First-principles data

formula  symmetry  system  theory  remark  result
SmNpN2Te  P21/m  -  HSE06  4f levels left out  computed smallest direct band-gap energy Eg,dir 0.86 eV
FeRhSe2  P-4m2  -  r²SCAN+SOC  -  MAE per unit volume 0.28 MJ/m³; MCA energy 0.14 meV per magnetic atom
MgHfPt2Bi2  I-42d  -  r2SCAN  -  shear modulus 42.3 GPa; Young's modulus 112 GPa; Poisson's ratio (μ) 0.33; mass per unit volume 12.3 g cm⁻³; B 108 GPa; universal elastic anisotropy index 0.02
K3BaPu2O9  Cm  -  r²SCAN shifted to the HSE06 gap  -  computed absorption threshold measured from the band-gap energy 0.20 eV; absorption threshold for vertical transitions at α = 10 μm⁻¹ 3.93 eV; direct-transition absorption coefficient α(589 nm) 0.00 per μm; ideal solar cell efficiency for a 0.5 μm thick absorber with direct absorption only 8.1 %
Ni2RhSe4  P-1  -  r2SCAN  -  Ni–Se nearest-neighbor distance 2.33 Å; Rh–Se nearest-neighbor distance 2.50 Å
Ni6Ga2N  P4/mmm  -  r2SCAN  -  ρ × λ (worst axis) 21.2 ×10⁻¹⁶ Ω m²; transport spin polarization Pt 2 %
Nb3Rh2Ir3  Pmmm  -  r2SCAN  -  ħω_p (intraband, unscreened) 5.00 eV; minimum unscreened ħω_p over polarizations 4.23 eV; fraction of incident sunlight absorbed by an opaque specimen 37 %; T_vis of a 10 nm film 11 %; spectral width of the indefinite-permittivity range 0.00 eV; average interband ε₂ between 800 and 2500 nm 44
GdZnPO  R-3m  -  HSE06  -  computed E_gap 2.0 eV
CaHClF2  P21/m  -  r2SCAN  -  volume per atom 13 Å^3/atom
K3Np2PuTe6  C2/m  237Np Mössbauer spectrum  r²SCAN+rVV10  -  neptunium isomer shift referenced to NpAl2 24 mm/s
Li2Mg2NiRhIn2  P-4m2  -  r2SCAN  -  Im ε_inter at ħω = 0.5 eV 66; Im ε_inter at ħω = 0.75 eV 27; Im ε_inter at ħω = 1 eV 13; Im ε_inter at ħω = 1.25 eV 8.1; Im ε_inter at ħω = 1.5 eV 9.2; Im ε_inter at ħω = 2 eV 8.9
Sr5Cu2Zn5  C2/m  -  r2SCAN  -  ρ × λ (worst axis) 31.6 ×10⁻¹⁶ Ω m²
Zr2MnFe  Fm-3m  -  r2SCAN  -  mean Bader charge on zirconium atoms 1.08 e; mean Bader charge on manganese atoms -0.92 e; mean Bader charge on iron atoms -1.25 e
Ta2NbIr  Fm-3m  -  r2SCAN  -  shear modulus 115 GPa; Young's modulus 299 GPa; Poisson's ratio (μ) 0.30; mass per unit volume 16.1 g cm⁻³; B 249 GPa; universal elastic anisotropy index 0.27
CoCr2Ti3(PO4)6  P1  -  r²SCAN+U  -  main component Vzz of the EFG tensor at Co 9.59 ×10²¹ V/m²; EFG asymmetry parameter η at the Co site 0.28; modulus of the cobalt nuclear quadrupole coupling e²Qq/h 97.4 MHz; maximum cobalt nuclear quadrupole resonance (NQR) frequency 20.7 MHz
NaCHN4·H2O  Pmma  -  r²SCAN+rVV10  -  dE_g/dP -131 meV/GPa; computed slope of Eg versus the natural logarithm of volume 3.46 eV; computed V(∂Eg^dir/∂V) 3.43 eV; B 26.4 GPa
Ti3NiIr2ZnAl2  Amm2  -  r2SCAN  -  ρ × λ (worst axis) 46.1 ×10⁻¹⁶ Ω m²
La2Ni4AuAs3  P-4m2  -  r2SCAN  -  computed E_gap 0.0 eV
LaPu2O6  Cm  -  r²SCAN+U  -  Pu–O nearest-neighbor distance 2.11 Å; La–O nearest-neighbor distance 2.41 Å
Ca3Pt4Ga7  C2/m  -  r2SCAN  -  ρ × λ (worst axis) 35.0 ×10⁻¹⁶ Ω m²
Sr2Rh4Ga3Sn  P-4m2  -  r2SCAN  -  DOS at EF 0.50 per eV per atom
Ca2PtAuAl4  Amm2  -  r2SCAN  -  44 component of the elastic stiffness tensor in Voigt notation 41.4 GPa; 55 component of the elastic stiffness tensor in Voigt notation 40.8 GPa; 66 component of the elastic stiffness tensor in Voigt notation 75.8 GPa
C6H4Cl3N  P21  -  r²SCAN+rVV10 shifted to the HSE06 gap  -  absorption threshold for vertical transitions at α = 1 μm⁻¹ 4.25 eV; computed absorption threshold measured from the band-gap energy 0.14 eV; absorption threshold for vertical transitions at α = 10 μm⁻¹ 4.45 eV; direct-transition absorption coefficient α(589 nm) 0.00 per μm; ideal solar cell efficiency for a 0.5 μm thick absorber with direct absorption only 0.0 %
Zr7Pt3  P63mc  -  r2SCAN  -  Im ε_inter at ħω = 3 eV 12; Im ε_inter at ħω = 5 eV 11
Cs2RbCrO4  C2  -  r²SCAN+U shifted to the HSE06 gap  -  computed absorption threshold measured from the band-gap energy 0.12 eV; absorption threshold for vertical transitions at α = 10 μm⁻¹ 4.99 eV; direct-transition absorption coefficient α(589 nm) 0.00 per μm; ideal solar cell efficiency for a 0.5 μm thick absorber with direct absorption only 5.3 %
Mg2In9Sn  P4/mmm  -  r2SCAN  -  Drude plasma energy ħΩ_p 7.22 eV; rms Fermi velocity ⟨v_F²⟩^(1/2) 11.6 ×10⁵ m/s; ρ·λ 11.5 ×10⁻¹⁶ Ω m²; plasma frequency along the direction where it is lowest 6.80 eV; ωp,max 7.41 eV; ρ × λ (best axis) 11.0 ×10⁻¹⁶ Ω m²
Na2BaZnSb2  Pmc21  -  r²SCAN+rVV10  -  E_form -0.7 eV atom⁻¹
CrNi2Rh  Pmm2  -  r2SCAN  -  Cr–Ni nearest-neighbor distance 2.45 Å; NN Ni–Ni separation 2.50 Å; Ni–Rh nearest-neighbor distance 2.52 Å
RbMn(CO3)2  P-1  -  r²SCAN+U  -  volume per atom 13 Å^3/atom
Cu3MnTe2S2  Cmm2  -  r2SCAN  -  main component Vzz of the EFG tensor at S 1.46 ×10²¹ V/m²; EFG asymmetry parameter η at the S site 0.82; modulus of the sulfur nuclear quadrupole coupling e²Qq/h 2.46 MHz; maximum sulfur nuclear quadrupole resonance (NQR) frequency 1.36 MHz
Sc3Hf4N8  C2/m  -  r2SCAN  -  Hf–N nearest-neighbor distance 2.15 Å; Sc–N nearest-neighbor distance 2.23 Å
Y3Zn2Ga  P-3m1  -  r2SCAN  -  11 component of the elastic stiffness tensor in Voigt notation 133 GPa; 12 component of the elastic stiffness tensor in Voigt notation 40.7 GPa; 13 component of the elastic stiffness tensor in Voigt notation 30.4 GPa; 33 component of the elastic stiffness tensor in Voigt notation 138 GPa; 44 component of the elastic stiffness tensor in Voigt notation 35.6 GPa; 14 component of the elastic stiffness tensor in Voigt notation 12.9 GPa